According to PBEsol, perovskite BaTiO₃ with 1 substitutional Sc_Ti and 1 interstitial H in 8 formula units (stress-free P1 structure, lowest-energy arrangement identified) (remark: not checked against measurements) has a minimum Γ-point optical phonon wavenumber (41-atom cell, without LO/TO splitting) of 90 cm^-1 and a highest optical phonon frequency at q = 0 (41-atom cell, no non-analytical correction) of 3061 cm^-1.
At the PBEsol level, anatase TiO2 with 1 Zn for Ti and 1 interstitial Zn in 16 formula units (lowest arrangement found, stress-free, space group Pm) (remark: not checked against measurements; functionals give different space groups) shows a minimum Γ-point optical phonon wavenumber (49-atom cell, without LO/TO splitting) of 47 cm^-1 and a highest optical phonon frequency at q = 0 (49-atom cell, no non-analytical correction) of 820 cm^-1.